When MgPd₄Pt (Cmmm, No. 65) is calculated with r²SCAN, from the Fermi surface, the mean plasma frequency is 4.44 eV.

When In2Nb3Se4S2 (P-6m2) is calculated with r²SCAN+rVV10, from the Fermi surface, the mean plasma frequency is 2.00 eV.

When ScHfSb (I4/mmm, No. 139) is calculated with r²SCAN, from the Fermi surface, the mean plasma frequency is 3.45 eV.

We ran r²SCAN, from the Fermi surface on Ba2Al (C2/m) and found that its mean plasma frequency is 1.84 eV.

When Y₄Sb₃S (R-3m, No. 166) is calculated with r²SCAN+rVV10, from the Fermi surface, the mean plasma frequency is 3.01 eV.

When CaLaHg₆ (P-6m2, No. 187) is calculated with r²SCAN, from the Fermi surface, the mean plasma frequency is 4.48 eV.

We ran r²SCAN, from the Fermi surface on Cs₂In₇Sb (P-4m2, No. 115) and found that its mean plasma frequency is 3.54 eV.

We ran r²SCAN, from the Fermi surface on CsCl-type CoGa and found that its mean plasma frequency is 4.61 eV.

We ran r²SCAN, from the Fermi surface on AuTl₂Sn₃ (Cm, No. 8) and found that its mean plasma frequency is 4.46 eV.

We ran r²SCAN, from the Fermi surface on Co₇Al₃ (C2/m, No. 12) and found that its mean plasma frequency is 5.40 eV.

We ran r²SCAN, from the Fermi surface on Rh₂SnAs (P-6m2, No. 187) and found that its mean plasma frequency is 6.26 eV.

We ran r²SCAN, from the Fermi surface on YSiB (P-6m2, No. 187) and found that its mean plasma frequency is 3.66 eV.

We ran r²SCAN+rVV10, from the Fermi surface on Ca₄Se₃ (R-3m, No. 166) and found that its mean plasma frequency is 1.06 eV.

We ran r²SCAN, from the Fermi surface on SrCa2Zn2 (Cmmm) and found that its mean plasma frequency is 4.25 eV.

When Y₅BeS₄ (I4/m, No. 87) is calculated with r²SCAN, from the Fermi surface, the mean plasma frequency is 2.60 eV.

We ran r²SCAN, from the Fermi surface on Sr₂Rh₃Ga (R-3m, No. 166) and found that its mean plasma frequency is 3.80 eV.

When ZrSi2 (Fddd) is calculated with r²SCAN, from the Fermi surface, the mean plasma frequency is 5.58 eV.

When RbIr₄Sb₁₂ (Im-3, No. 204) is calculated with r²SCAN, from the Fermi surface, the mean plasma frequency is 1.89 eV.

When HfNb3C4 (Pm-3m) is calculated with r²SCAN, from the Fermi surface, the mean plasma frequency is 6.62 eV.

When ZnTi4N3 (P63/mmc) is calculated with r²SCAN, from the Fermi surface, the mean plasma frequency is 3.15 eV.

We ran r²SCAN, from the Fermi surface on CaCuSn (Imm2, No. 44) and found that its mean plasma frequency is 3.11 eV.

We ran r²SCAN, from the Fermi surface on TiTa₅C₃ (C2/m, No. 12) and found that its mean plasma frequency is 4.12 eV.

We ran r²SCAN, from the Fermi surface on Ta₂Co₃Ge (P6₃/mmc, No. 194) and found that its mean plasma frequency is 2.13 eV.

We ran r²SCAN, from the Fermi surface on HfNb₂P (I-4, No. 82) and found that its mean plasma frequency is 1.87 eV.

We ran r²SCAN, from the Fermi surface on Mo₂InN (P6₃/mmc, No. 194) and found that its mean plasma frequency is 3.99 eV.

We ran r²SCAN, from the Fermi surface on CaAl2Ge2 (P-3m1) and found that its mean plasma frequency is 0.90 eV.

When 1T-RhTe₂ is calculated with r²SCAN+D4, from the Fermi surface, the mean plasma frequency is 5.30 eV.

We ran r²SCAN, from the Fermi surface on Ti3TaC4 (Pm-3m) and found that its mean plasma frequency is 5.21 eV.

When Pt₃Au₂ (R-3m, No. 166) is calculated with r²SCAN, from the Fermi surface, the mean plasma frequency is 5.82 eV.

When Nb₂AuAl₃ (P4/mmm, No. 123) is calculated with r²SCAN, from the Fermi surface, the mean plasma frequency is 4.38 eV.

When Chevrel-phase NdMo₆Se₈ is calculated with PBEsol, from the Fermi surface, the mean plasma frequency is 1.44 eV.

We ran r²SCAN, from the Fermi surface on Ta₂CoAl₈ (P4/mmm, No. 123) and found that its mean plasma frequency is 4.77 eV.